DFT results

HSE06+D3(BJ) predicts that a sheet of Zr3TiSe2Te6 [P2/m] (1 layer) has a density of states within about 0.2 eV of the Fermi level of 0.144 states/eV per atom.

r2SCAN gives the Cr_{Zn} defect in 2H-ZnS (12.5% Cr substitution) a net spin moment of the cell of 4 μB and a largest spin moment on one atom of 3.440 μB.

PBEsol+D3(BJ) gives a (100)-oriented orthorhombic Mg5Sb surface [Cmmm] (d_slab = 8.9 Å) (remark: doubtful: it includes the strain energy of another functional's geometry) a surface energy of 0.99 J/m².

PBEsol predicts that the (100) surface of HfTaC2 [P4/nmm] (9.6 Å film) has a work function of 3.82 eV.

r2SCAN gives a (10-10)-oriented trigonal Cu2Al surface [P-3m1] (d_slab = 14.2 Å) (remark: doubtful: the cells may differ in a second way, such as a distortion that only some of them made, so their differences needn't come from the stated change) a density of states within about 0.2 eV of the Fermi level of 0.299 states/eV per atom.

optPBE-vdW predicts that a (010)-oriented orthorhombic YWN3 surface [Ama2] (d_slab = 7.2 Å) has an electron affinity of 3.09 eV.

r2SCAN gives a (11-20)-oriented trigonal Ti6Ta2Mo surface [P-3] (d_slab = 3.9 Å) a mean distance to the nearest neighbour of 2.577 Å, a distance between the film's outermost nuclei of 2.751 Å and a shortest distance between two atoms of 2.409 Å.

PBEsol gives a (100)-oriented orthorhombic La3B2N4 surface [Immm] (d_slab = 7.2 Å) a surface energy of 1.41 J/m².

LDA gives the Zn_{Ga} defect in hexagonal InGaS3 [P6_1] (1 of 6 replaced) (remark: doubtful: it includes the strain energy of another functional's geometry) a substitution energy of 1.60 eV.

LDA predicts that a (100)-oriented orthorhombic ordered Ni2Ge0.5Si0.5 surface [Pmn2_1] (d_slab = 7.5 Å) has a work function of 5.05 eV.

HSE12 predicts that rhombohedral W3Mo3RuIr [R3] has a density of states within about 0.4 eV of the Fermi level of 0.686 states/eV per atom.

PBEsol gives a (010)-oriented monoclinic Cd2HgSeTe2 surface [Cm] (d_slab = 9.0 Å) a surface energy of 0.24 J/m².

r2SCAN predicts that a (11-20)-oriented rhombohedral ordered Mg0.5Cd0.5Se surface [R-3m] (d_slab = 3.9 Å) has an ionization potential of 5.60 eV.

r2SCAN+D3(BJ) gives the Cl_{Se} defect (next to 1 Sn and 2 Zr) in monoclinic ZrSnS2Se2 [C2/m] (1 of 8 replaced) a substitution energy of -1.46 eV.

PBEsol gives tetragonal SrMgTiPt2 [I-4m2] a density of states within about 0.4 eV of the Fermi level of 0.892 states/eV per atom.

r2SCAN gives trigonal Yb6O6Se2S [P-31m] a mean electron effective mass of 0.53 electron masses.

PBEsol gives the Pt_{i}⁰ defect in trigonal Sc6PtSn2 [P31m] (27 atoms/cell) a density of states within about 0.4 eV of the Fermi level of 1.065 states/eV per atom.

BEEF-vdW gives orthorhombic Zr3ZnO [Cmcm] a density of states within about 0.2 eV of the Fermi level of 0.720 states/eV per atom.

PET-OMat-S (machine-learned potential) predicts that trigonal Au6GeBi2 [P-3m1] (remark: doubtful: it relaxed to a cell whose proportions differ from the given one's by over 8%) has a bulk modulus of 97 GPa.

r2SCAN predicts that a (100)-oriented tetragonal LaRuIrB2 surface [I-4m2] (d_slab = 5.9 Å) has a mean distance to the nearest neighbour of 2.190 Å, a distance between the film's outermost nuclei of 4.569 Å and a shortest distance between two atoms of 1.960 Å.

r2SCAN+SOC gives the Zn_{In} defect (next to 3 In and 6 La) in trigonal La3Co2In4 [P3] (1 of 12 replaced) a substitution energy of 0.29 eV.

PBEsol predicts that a (010)-oriented orthorhombic Mn2Rh3Ge surface [Cmmm] (d_slab = 19.2 Å) has a work function of 4.73 eV.

r2SCAN gives the (001) surface of YCrO3 [Pnma] (10.4 Å film) (remark: not the ground state) an electron affinity of 3.22 eV.

r2SCAN+SOC gives a (100)-oriented monoclinic Ti2WCu4Al surface [P2_1/m] (d_slab = 11.6 Å) a work function of 3.34 eV.